Calculated properties

Task: estimate the HSE result for Sn on In's site near the interface of amorphous Al2O3 on amorphous In3GaZn2O8 (6.6 Å into the amorphous In3GaZn2O8 from interface 1, at a site bonded to 6 O, Fermi level at the VBM of amorphous In3GaZn2O8, against grey Sn and tetragonal In) (remark: one site in one model; a hybrid's energy for a metal is a doubtful reference; not checked against measurements).
Answer: E^f (q = +1) -2.59 eV

Q: What does r²SCAN give for SiGe (F-43m) with Mn replacing 3.12% of the Si atoms (7.3×10²⁰ cm⁻³) (periodically doped ordered alloy, neutral impurities, r2SCAN cell parameters from before doping, excluding SOC) (remark: not checked against measurements; its carriers are neither clearly free nor bound; the valence band edge is ill-defined)?
A: The mean energy of the second-lowest minority-spin Mn d level in the conduction band above the valence band edge is 2.77 eV, the bottom of the second-lowest minority-spin Mn d level in the conduction band above the valence band edge is 2.66 eV, the second-lowest minority-spin Mn-d level in the conduction band, top edge vs. VBM is 2.91 eV, the electron occupancy of the next-to-lowest minority-spin Mn d level lying in the conduction band is 0.0 % and the localisation on Mn of the next-to-lowest minority-spin Mn d level in the conduction band is 36 %.

Task: estimate the PBEsol ΔSCF on r2SCAN+rVV10 geometries result for a Cl atom (bonded to Mo, and to Ti of the surface; Cl-Mo 2.43 Å, Cl-surface Ti 2.65 Å) of intact adsorbed MoOCl4 on bare anatase TiO2(101) (coverage 0.86 per nm²) (remark: not checked against measurements; partly dissociated, with a bond stretched by over 18%; at best metastable, as a reacted form is lower).
Answer: chemical shift ΔEb of the chlorine 2p3/2 binding energy relative to chlorine bonded to molybdenum in MoOCl4 vapour -1.72 eV

Task: estimate the PBEsol on HSE06 geometries result for the B–Si complex (BAl–SiAl) in aluminium nitride (AlN) (charge 0, spin 1/2, about C1 symmetry, nucleus: Al with 4 N at 1.89 to 1.92 Å, 3.11 Å from the atom with the most spin) (remark: the isotropic part lacks core polarization).
Answer: isotropic component of the aluminum-27 hyperfine interaction 26.4 MHz and b(²⁷Al) = (A∥ − A_iso)/2 1.47 MHz

Task: estimate the HSE result for the N–Zr complex (NO–ZrLa) in A-type lanthanum sesquioxide (charge +1, spin 1/2, on the O site with 6 La at a mean 2.73 Å, about C1 symmetry, nucleus: O with 4 La at 2.36 to 2.50 Å, 4.87 Å from the atom with the most spin) (remark: this charge is never the stable one).
Answer: ¹⁷O isotropic hyperfine coupling constant -4.81 MHz, ¹⁷O anisotropic HFCC A_aniso (A∥ = A_iso + 2A_aniso) -2.09 MHz, ¹⁷O nuclear quadrupole coupling e²Qq/h -0.73 MHz, electric field gradient asymmetry parameter 0.50, integrated spin magnetization in the atom's Voronoi volume 0.012 electrons and s-projected spin magnetization within the atom's PAW sphere 0.001 electrons

Q: What does r2SCAN-D4//ωB97X-D3(BJ) give for the gas-phase dissociative ionization e⁻ + MgCp(OtBu) → MgCp⁺ + OtBu + 2 e⁻ (remark: not checked against measurements)?
A: The thermochemical reaction threshold ΔE(0 K) is 10.54 eV.

Task: estimate the RPBE on r2SCAN+rVV10 geometries result for a short-circuited W(110)/ZrO2(001)/W(110) capacitor with a polar Pca2_1 film (8 cation planes thick, bcc W strained to fit the film, abrupt single-domain model, polarization counted from cubic fluorite, with 1/2 O removed for each outermost cation at its top interface, polarized away from the top interface) (remark: not checked against measurements).
Answer: change in electron barrier height at the top interface relative to the stoichiometric interface -0.17 eV

Q: What does transition-state theory on PBEsol with r2SCAN+rVV10's prefactor give for a single Zn adatom on Mo(211) (remark: the same calculation in r2SCAN+rVV10 missed its lab check on barriers; the prefactor is assumed, and may be tenfold off)?
A: The surface exchange rate per path for the adatom at 25 °C is 1.6e-15 s⁻¹, the surface exchange rate per path for the adatom at 100 °C is 4.7e-10 s⁻¹, the surface exchange rate per path for the adatom at 250 °C is 0.00079 s⁻¹ and the surface exchange rate per path for the adatom at 400 °C is 2.2 s⁻¹.

Q: What does RPBE ΔSCF on r2SCAN+rVV10 geometries give for an O atom (bonded to C, and to 3 Ta of the surface) of intact adsorbed acetic acid on adsorbate-free Ta(110) (at a coverage of 0.81/nm²) (remark: at best metastable, as a reacted form is lower)?
A: The binding energy of the O 1s photoemission line (zero at the Fermi level, calibrated using one measured line) is 532.15 eV.

Task: estimate the HISS result for the Si–W complex (SiHf–WHf) in monoclinic hafnium(IV) oxide (space group No. 14) (net magnetization 2 μB (q = -2), 1 μB (q = -3), metastable geometry for q = -2) (remark: the pair isn't bound at some charges; the host also self-traps holes; such values missed their lab check).
Answer: photoluminescence linewidth at 0 K for recombination of a valence-band hole with the defect in charge state -3 0.53 eV

Task: estimate the PBEsol ΔSCF on r2SCAN+rVV10 geometries result for an N atom (bonded to 2 C and Sn; one of 2 alike) of intact adsorbed Sn(NMe2)4 on bare NiSi(010), in the setting Pnma, whose b is the shortest axis (coverage 0.44 per nm²) (remark: its lab check passed, but had no case like this; the thin slab distorts; the surface is metastable, as it has a lower form; at best metastable, as a reacted form is lower).
Answer: binding energy of the N 1s photoemission line (zero at the Fermi level, calibrated using one measured line) 397.37 eV

Q: What does B3LYP-D4/C-PCM give for the first transition state in the aqueous cleavage of the Si-Si bond of SiH(OH)-SiH2 in the ring SiH(OH)(SiH2)4 (a cluster model of amorphous silicon) by OH⁻ (3 further explicit waters, etchant at 1 mol/L, associative path; at this point: Si-O forms and H transfer)?
A: The Si-Si bond distance (bond to the leaving group) is 2.355 Å, the abs(ν_imag) is 730 cm⁻¹, the Si···O distance for the bond being formed is 2.740 Å and the forming bond–leaving group bond angle is 73 degrees.

Task: estimate the LAK ΔSCF on r2SCAN geometries result for an O atom (neighbours Ga at 1.86 Å (which has 4 O), Zn at 1.93 Å (4 O), Zn at 1.95 Å (4 O)) in amorphous gallium-zinc oxide (1:2 Ga:Zn) (quenched sample no. 4, free of defects) (remark: not checked against measurements; a learned potential made the glass).
Answer: O 1s XPS binding energy shift vs. the mean over O atoms in the defect-free film -0.13 eV

Q: What does PBE0-D3(BJ)//ωB97X-D3(BJ) give for the reactant complex of the gas-phase reaction MoH2Cp2 + SiF(OH)(OSiH3)2 → MoH(OSiF(OSiH3)2)Cp2 + H2 (singlet; second reactant: a molecular model of a silanol beside a fluoride; surface modeled: silica) (remark: not checked against measurements)?
A: The relative enthalpy ΔH at 298 K (isolated reactants taken as zero) is -50.3 kJ mol⁻¹.

Q: What does binary-encounter-Bethe (BEB) theory on G0W0 levels//ωB97X-D3(BJ) give for gaseous LaH2(OH) (name: dihydrido(hydroxo)lanthanum) (remark: not checked against measurements)?
A: The total ionisation cross section σ_ion for 10 eV electrons is 0.670 Å², the total ionisation cross section σ_ion for 12 eV electrons is 1.83 Å², the total ionisation cross section σ_ion for 15 eV electrons is 3.54 Å², the total ionisation cross section σ_ion for 20 eV electrons is 5.65 Å², the total ionisation cross section σ_ion for 30 eV electrons is 7.92 Å² and the total ionisation cross section σ_ion for 50 eV electrons is 9.59 Å².

Q: What does ωB97M-V//r2SCAN+rVV10 give for the reaction Sn* + 4 F* + 2 H(Me2amd)(g) → Sn vacancy + SnF2(Me2amd)2(g) + 2 HF(g) (Me2amd = N,N'-dimethylacetamidinate) at a top Sn atom (originally bonded to 6 F) on SnF4 (001) surface (A = 1.65 nm² per surface cell) (remark: r2SCAN+rVV10 missed its lab check on which materials etch)?
A: The overall reaction energy per removed atom is 3.56 eV.